Calculations on TiRhCu<sub>4</sub> intermetallic (F-43m) with r²SCAN yield an electronic DOS in a window of about ±0.4 eV centered on the Fermi energy of 0.621 states/eV per atom.

Calculations on a neutral interstitial O atom in CGe<sub>2</sub> (I4<sub>1</sub>/amd) (supercell of 30 atoms, under carbon-rich conditions) with DFT-LDA (remark: doubtful: it includes the strain energy of another functional's geometry) yield an E<sub>f</sub> of -2.23 eV.

With WC, we obtain for the (110) surface of NbNi2Al3 (P4/mmm) (6.0 Å film) a vacuum work function of 4.37 eV.

With GGA-PBEsol, we obtain for a neutral V vacancy in VMo7 (R-3m) (32-atom cell) an electronic DOS in a window of about ±0.4 eV centered on the Fermi energy of 0.625 states/eV per atom.

With r²SCAN+SOC, we obtain for an Ir atom occupying a Pt lattice site in RhPt<sub>3</sub>Al<sub>4</sub> intermetallic (R3) (on 1 of 12 sublattice sites) an electronic DOS in a window of about ±0.4 eV centered on the Fermi energy of 0.411 states/eV per atom.

With GGA-PBEsol, we obtain for lithium magnesium zirconium sulfide (Li<sub>2</sub>MgZrS<sub>4</sub>) (P2/m) an effective mass of electrons of 0.42 mₑ.

Calculations on a Ta atom occupying a Mg lattice site in pseudobrookite-type magnesium dititanate (on 1 of 6 sublattice sites) with MS-B86bl (remark: doubtful: it includes the strain energy of another functional's geometry) yield a substitutional energy of 2.21 eV.

Calculations on Sc<sub>2</sub>Cu<sub>2</sub>Zn<sub>3</sub> intermetallic (C2/m) with r²SCAN yield a unit-cell parameter a of 9.039 Å, a lattice constant b of 4.124 Å and a c of 6.354 Å.

With r²SCAN, we obtain for an Al atom occupying a vanadium lattice site in indium vanadate-V (on 1 of 4 sublattice sites) a unit-cell parameter a of 4.725 Å, a lattice constant b of 5.638 Å, a c of 4.980 Å, an average distance from the dopant site to its 6 nearest neighbors of 1.889 Å and a ΔV/V (per-atom volumes) of 0.639 %.

With r²SCAN, we obtain for TiCuAl<sub>5</sub> intermetallic (R3m) an electronic DOS in a window of about ±0.4 eV centered on the Fermi energy of 0.554 states/eV per atom.

With r²SCAN, we obtain for the (100) surface plane of Pb<sub>3</sub>SSe<sub>4</sub>Sn<sub>2</sub> (I4/mmm) (6.4 Å thin film) a computed VBM–CBM gap of 0.00 eV.

With r²SCAN+rVV10, we obtain for a Cr atom occupying a Ti lattice site in geikielite (magnesium metatitanate) (on 1 of 8 sublattice sites) a substitutional energy of 4.06 eV.